the gas-phase dissociative electron attachment e⁻ + LuCl2 → LuCl + Cl⁻ by r2SCAN-D4//ωB97X-D3(BJ) (remark: not checked against measurements) -> reaction threshold energy from thermochemistry at 0 K 1.29 eV
Ru (P6₃/mmc), free-standing 0.21 nm thick (0001) film, 1 ML, T = 300 K, I ∥ [11-20] by PBEsol on rescaled r2SCAN geometries (remark: not checked against measurements) -> ballistic-limit G/W (chemical potential shift Δμ = -0.2 eV) 10.6 G₀/nm, ballistic-limit G/W (chemical potential shift Δμ = -0.1 eV) 10.5 G₀/nm, ballistic-limit G/W (chemical potential shift Δμ = +0.1 eV) 10.1 G₀/nm, ballistic-limit G/W (chemical potential shift Δμ = +0.2 eV) 9.94 G₀/nm